Within r2SCAN, BaSr2In6O12 [P-6] (at T = 300 K) is found to have a median mean free path Λ of thermal energy carriers of 30 nm, a median velocity of the phonons responsible for heat conduction of 2.8 km/s and a κ-weighted median phonon relaxation time of 8.9 ps.
Within r2SCAN, Hf2Ag [I4/mmm] is found to have an intraband plasma frequency Ω_p of 3.7 eV, a Fermi-surface rms of the electron group velocity of 0.53 ×10⁶ m/s, a logarithmic average phonon frequency ω_log of 10 meV, a root-mean-square phonon energy ħω_2 weighted by electron–phonon coupling of 12 meV, a λ⟨(ħω)²⟩ of 31 meV² and a median phonon energy weighted by α²F(ω)/ω of 11 meV.